First-principles data

[r2SCAN] FrRaBiThO6 [P4/nmm]: density = 9.37 g/cm³